First-principles data

V5Ba2Sb5 (I4/m) / r²SCAN / shear modulus 17 GPa / Young's modulus E 44 GPa
Sc2S3 (C2/m) / diffusion Monte Carlo on cohesion (with LDA's fixed nodes) / diffusion Monte Carlo cohesive energy 5.44 eV/atom; vs experiment: Sc2S3 (Fddd): cohesive energy = 5.71 eV per atom (heats of formation)
Hf2O3Se (P-1) / r²SCAN+rVV10 / volume per atom 15 Å³ per atom
Mg2NiP2 (Pnma) / r²SCAN+rVV10 / volume per atom 15 Å³ per atom